{"compound": "KSrBiO₃", "space_group": "P-3", "method": "DD-r2SCANH with spin-orbit coupling", "bandgap difference (lowest direct − fundamental, DD-r2SCANH) [eV]": 0.25}
{"compound": "ordered LiBa₀.₅Sr₀.₅Sb", "space_group": "P6₃/mmc", "method": "DD-r2SCANH with spin-orbit coupling", "bandgap difference (lowest direct − fundamental, DD-r2SCANH) [eV]": 0.22}
{"compound": "Sb₃AsO₂S₄", "space_group": "P1", "method": "DD-r2SCANH with spin-orbit coupling", "bandgap difference (lowest direct − fundamental, DD-r2SCANH) [eV]": 0.00}
{"compound": "AgBi(CO₃)₂", "space_group": "R-3", "method": "DD-r2SCANH with spin-orbit coupling", "bandgap difference (lowest direct − fundamental, DD-r2SCANH) [eV]": 0.00}
{"compound": "NaCu₂NbS₄", "space_group": "P-42m", "method": "DD-r2SCANH with spin-orbit coupling", "bandgap difference (lowest direct − fundamental, DD-r2SCANH) [eV]": 0.23}
{"compound": "Cs2AgGeCl5", "space_group": "Cm", "method": "DD-r2SCANH with spin-orbit coupling", "bandgap difference (lowest direct − fundamental, DD-r2SCANH) [eV]": 0.03}
{"compound": "CsSrBiO₃", "space_group": "P3", "method": "DD-r2SCANH with spin-orbit coupling", "bandgap difference (lowest direct − fundamental, DD-r2SCANH) [eV]": 0.15}
{"compound": "RbGeBr3", "space_group": "Pna21", "method": "DD-r2SCANH with spin-orbit coupling", "bandgap difference (lowest direct − fundamental, DD-r2SCANH) [eV]": 0.00}
{"compound": "CdSnTeO₆", "space_group": "P312", "method": "DD-r2SCANH with spin-orbit coupling", "bandgap difference (lowest direct − fundamental, DD-r2SCANH) [eV]": 0.51}
{"compound": "Li₆AgBiO₆", "space_group": "R-3m", "method": "DD-r2SCANH with spin-orbit coupling", "bandgap difference (lowest direct − fundamental, DD-r2SCANH) [eV]": 0.22}
{"compound": "TlSn₂Se₂Cl", "space_group": "Pmn2₁", "method": "DD-r2SCANH with spin-orbit coupling", "bandgap difference (lowest direct − fundamental, DD-r2SCANH) [eV]": 0.12}
{"compound": "indium telluride chloride", "space_group": "C2/m", "method": "DD-r2SCANH with spin-orbit coupling", "bandgap difference (lowest direct − fundamental, DD-r2SCANH) [eV]": 0.20}
{"compound": "chalcopyrite lithium aluminum telluride", "method": "DD-r2SCANH with spin-orbit coupling", "bandgap difference (lowest direct − fundamental, DD-r2SCANH) [eV]": 0.00}
{"compound": "Ca₂H₂(CN₂)", "space_group": "P-3m1", "method": "DD-r2SCANH", "bandgap difference (lowest direct − fundamental, DD-r2SCANH) [eV]": 0.95}
{"compound": "Ba₃Sc₂H₂O₅", "space_group": "I4/mmm", "method": "DD-r2SCANH with spin-orbit coupling", "bandgap difference (lowest direct − fundamental, DD-r2SCANH) [eV]": 0.14}
{"compound": "AgSbS2", "space_group": "Cmc21", "method": "DD-r2SCANH with spin-orbit coupling", "bandgap difference (lowest direct − fundamental, DD-r2SCANH) [eV]": 0.36}
{"compound": "Ba₂SrWO₆", "space_group": "C2/m", "method": "DD-r2SCANH with spin-orbit coupling", "bandgap difference (lowest direct − fundamental, DD-r2SCANH) [eV]": 0.13}
{"compound": "Li₃GaAl₂O₆", "space_group": "C2/m", "method": "DD-r2SCANH with spin-orbit coupling", "bandgap difference (lowest direct − fundamental, DD-r2SCANH) [eV]": 0.26}
{"compound": "CsAuO", "space_group": "I4/mmm", "method": "DD-r2SCANH with spin-orbit coupling", "bandgap difference (lowest direct − fundamental, DD-r2SCANH) [eV]": 0.00}
{"compound": "ferroelectric lithium niobate", "space_group": "R3c", "method": "DD-r2SCANH with spin-orbit coupling", "bandgap difference (lowest direct − fundamental, DD-r2SCANH) [eV]": 0.10}
{"compound": "ZnGa₂TiN₄", "space_group": "Pc", "method": "DD-r2SCANH with spin-orbit coupling", "bandgap difference (lowest direct − fundamental, DD-r2SCANH) [eV]": 0.05}
{"compound": "BaAg2SiS4", "space_group": "I-42m", "method": "DD-r2SCANH with spin-orbit coupling", "bandgap difference (lowest direct − fundamental, DD-r2SCANH) [eV]": 0.44}
{"compound": "AgHgNO3", "space_group": "Imm2", "method": "DD-r2SCANH with spin-orbit coupling", "bandgap difference (lowest direct − fundamental, DD-r2SCANH) [eV]": 0.08}
{"compound": "Ca₂CdWO₆", "space_group": "P2₁/c", "method": "DD-r2SCANH with spin-orbit coupling", "bandgap difference (lowest direct − fundamental, DD-r2SCANH) [eV]": 0.07}